Simulation summary

formula	space group	system	functional	remark	result
dissociation of an isolated NiOI molecule into NiI and O⁻ upon capture of a free electron	-	-	r2SCAN-D4//ωB97X-D3(BJ)	not checked against measurements	Eth (thermochemical, 0 K) 2.55 eV
3C-SiC (F-43m) at a substitutional P doping level of 7.6×10²⁰/cm³ (1.56% of C sites)	-	periodically doped with neutral impurities, r2SCAN cell parameters from before doping, excluding SOC	r2SCAN	not checked against measurements	Fermi level position above the CBM 0.404 eV
an isolated pair of neutral Si and Rb atoms	-	lowest electronic state found	scalar-relativistic r2SCAN	-	energy of the next electron configuration found above the lowest at 0.7 Å separation 0.31 eV; energy of the next electron configuration found above the lowest at 0.8 Å separation 0.20 eV; energy of the next electron configuration found above the lowest at 0.9 Å separation 0.60 eV; energy of the next electron configuration found above the lowest at 1 Å separation 0.08 eV; energy of the next electron configuration found above the lowest at 1.1 Å separation 0.77 eV; energy of the next electron configuration found above the lowest at 2 Å separation 0.60 eV
monoclinic HfO2	-	point defect W_{Hf}, charge +1, spin 1/2, about C1 symmetry, nucleus: W with 7 O at 1.91 to 2.21 Å, part of the defect and with the most spin	DD-PBE0 on HSE06 geometries	transition-metal guests' couplings missed their lab check; much of the isotropic part may be the PAW potential's error; the PAW potential made test molecules' isotropic parts too large; the orbital term is left out, and may be large; the isotropic part lacks core polarization	¹⁸³W isotropic hyperfine coupling constant -195 MHz
RuAl(210)-Ru (CsCl prototype), flat clean surface	-	primitive 2D unit cell of the surface	PBEsol + Boltzmann transport	the same calculation in r2SCAN missed its lab check on pure metals	non-specularity 1 − p of electron scattering (0 if specular) 0.726; excess resistivity × film thickness per surface, thick-film limit, mean over current directions 7.34 μΩ cm nm; (ρ_film − ρ0)·t/2 for a thick film with two identical surfaces, j ∥ [001] 1.79 μΩ cm nm; (ρ_film − ρ0)·t/2 for a thick film with two identical surfaces, j ∥ [1-20] 12.89 μΩ cm nm; pre-relaxation diffuseness 1 - p of electron scattering (0 if perfectly specular) 0.706; Δρ·d per surface, thick-film limit, p = 0 10.11 μΩ cm nm
reaction SiH3Cl(g) + e⁻ → SiH2Cl⁻(g) + H(g)	-	-	PBE0-D3(BJ)//ωB97X-D3(BJ)	not checked against measurements	Eth (thermochemical, 0 K) 1.94 eV
CaCu5	P6/mmm, No. 191	after r2SCAN structural relaxation	r2SCAN	-	specific Sharvin conductance, (0001) plane 0.927 ×10¹⁵ S/m²; specific Sharvin conductance, (10-10) plane 0.642 ×10¹⁵ S/m²; specific Sharvin conductance, (11-20) plane 0.662 ×10¹⁵ S/m²; specific Sharvin conductance, (10-11) plane 0.869 ×10¹⁵ S/m²
tetragonal P42/nmc phase of ZrO2 with 3.12% of the O sublattice left vacant without charge compensation	-	in its most stable orientation for a coherent match to the (111) plane of the polar polymorph under 0% biaxial strain, Zr32O62 supercell	r2SCAN+rVV10	-	V per cation 33.52 Å³; average in-plane stress (positive = tensile, negative = compressive) 0.4 GPa
atomic H adsorbed on fluorinated hexagonal La2O3(0001), with 15.0 F per nm²	-	coverage 0.83 per nm²	rev-vdW-DF2//r2SCAN+rVV10	not checked against measurements; one of several forms of this termination; the surface is metastable, as it has a lower form	binding energy to the surface (negative if bound) -0.89 eV; E_ads (vs. ½ H2) 1.54 eV
OH/NH-terminated β-Si3N4(0001) (6.0 and 6.0 nm⁻², respectively)	-	ordered monolayer of the aminosilane C10H17NSi (O-H* + R-SiMe2(NMe2) → O-SiMe2R* + HNMe2, R = phenyl), coverage 2 molecules nm⁻², 1 per surface cell	rev-vdW-DF2	this kind of calculation missed its lab check	monolayer thickness d between the uppermost atoms of the uncoated substrate and of the molecules, neglecting H 4.0 Å
the gas-phase dissociative electron attachment e⁻ + NbO(OH)2 → Nb(OH)2 + O⁻	-	-	PBE0-D3(BJ)//ωB97X-D3(BJ)	not checked against measurements	Eth (thermochemical, 0 K) 5.70 eV
hydroxylated α-Al2O3(0001), with 15.3 bridging OH per nm²	-	O atom (in C12H27HfO3; bonded to C and Hf; accepting an H bond from O; O-C 1.41 Å, O-Hf 2.01 Å) of the adsorbed product of the step O-H* + Hf(OtBu)4 → O-Hf(OtBu)3* + tBuOH, coverage 0.73 per nm²	HSE06 ΔSCF on r2SCAN+rVV10 geometries	not checked against measurements; the product may have lower forms	core-level O 1s binding-energy shift (relative to O bonded to C and Hf in gaseous Hf(OtBu)4) -1.92 eV
vacant Al site on the Al-terminated (111) facet of NiAl (structure type CsCl)	-	unreconstructed, termination with the lowest surface energy	RPBE + transition-state theory with r2SCAN vibrations	the same calculation in r2SCAN missed its lab check on pure metals' adatoms; this ideal face wouldn't be stable in equilibrium	log10 of the defect diffusion coefficient in cm²/s at 300 °C -10.2; log10 of the mass-transfer surface diffusivity δs·Ds in cm^3/s at 100 °C, stoichiometric composition -27.5; log10 of the mass-transfer surface diffusivity δs·Ds in cm^3/s at 300 °C, stoichiometric composition -21.1; log10 of the mass-transfer surface diffusivity δs·Ds in cm^3/s at 400 °C, stoichiometric composition -19.3
Ta in place of one Cu atom in the top plane of the Cu(111) surface	-	-	rev-vdW-DF2	this method missed its lab check on pure metals	Ta_Cu defect formation energy with chemical potentials from solid Ta and solid Cu 1.64 eV; segregation energy relative to the equivalent site 4.1 Å below the surface (negative if this site is favored) 0.44 eV
EtSH adsorbed on α-cristobalite SiO2(101) with 4.9 single silanols per nm²	-	adsorbed as the whole molecule, 0.61 per square nanometre	r2SCAN+rVV10	-	O-H(surf)···S hydrogen bond length (shortest, H···S) 2.21 Å
NMe3 adsorbed on bare W(110)	-	adsorbed as the whole molecule, 0.88 per square nanometre	r2SCAN+rVV10	-	shortest bond from adsorbate N to surface W 2.40 Å; largest change in C–N bond distance upon adsorption 0.033 Å